compound, space group, functional, elastic shear modulus [GPa], Young's modulus of elasticity [GPa]
SrCo2Al9, P6/mmm, DFT (r2SCAN), 67, 162
hexagonal MoGe2, "P6222, hexagonal", DFT (r2SCAN), 138, 328
MgTi2B6, C2/m, DFT (PBEsol), 217, 489
PtTe4, P2/m, r²SCAN+rVV10, 21, 54
tetragonal Sn4Ru8Ta4Sr2K, "P4/mmm, tetragonal", r²SCAN+rVV10, 35, 86
LaSb3O9, P21/m, DFT (r2SCAN), 85, 212
TaMnSi4, P4/mmm, DFT (r2SCAN), 144, 336
cubic PdGe4O4, "F-43m, cubic", r²SCAN+rVV10, 17, 45
WMoSe4, P-6m2, r²SCAN+rVV10, 36, 88
trigonal Lu2Ca6O9, "P-3m1, trigonal", DFT (r2SCAN), 71, 180
Ag2Pd2O7, Fd-3m, DFT (r2SCAN), 69, 183
rhombohedral In2Ni6O9, "R-3, rhombohedral", r²SCAN+U, 86, 222
tetragonal Pd16Ta5Ti7, "P4mm, tetragonal", DFT (r2SCAN), 46, 127
monoclinic WAlO4, "P21/c, monoclinic", r²SCAN+U, 140, 353
monoclinic BeSi34B2C36, "Cm, monoclinic", DFT (r2SCAN), 200, 463
monoclinic PaSr2N3, "C2/m, monoclinic", DFT (r2SCAN), 66, 167